Computed values

Crystal & Symmetry & System & Functional & Remark & Result \\
\hline
VInCaF$_6$ & P312, #149 & neutral interstitial Ca, 27-atom simulation cell & r²SCANh & doubtful & calculated widest band gap in the vicinity of the Fermi level 1.913 eV \\
Ti2NbCo & P4/mmm & - & PET-OMat-S (machine-learned potential) & without LO-TO splitting & highest optical phonon frequency at Γ 268 cm^-1 \\
BaRh2B2 & I4/mmm & (101) surface, 7.3 Å film & r²SCAN+SOC & doubtful: it includes the strain energy of another functional's geometry & surface energy per unit area 1.44 J m-2 \\
Ba2In5Ga3 & P-4m2 & neutral Ga vacancy (4-fold site), 30-atom cell & HISS & - & D(E) averaged from about 0.4 eV below to about 0.4 eV above E$_F$ 0.230 states/eV per atom \\
Mo$_2$S$_3$Te & P2/m, #10 & - & HSEsol & - & calculated widest band gap in the vicinity of the Fermi level 0.931 eV; calculated gap between the highest occupied and lowest unoccupied levels 0.931 eV \\
Nb$_6$Mg$_3$O$_{11}$ & P$\bar{3}$m1, #164 & Rh on the Mg site (4-fold site), site fraction 1/6 & MACE-MPA-0 (machine-learned potential) & - & substitution energy E$_{sub}$ 6.01 eV \\
LiCdBO3 & P-1 & (001) surface, 5.5 Å film & r²SCAN+D4 & - & calculated E$_{gap}$ 3.35 eV \\
Ti$_2$Si & P$\bar{6}$2m, #189 & (10$\bar{1}$0) slab, 11.8 Å slab & HSE06 hybrid DFT & - & work function 3.87 eV \\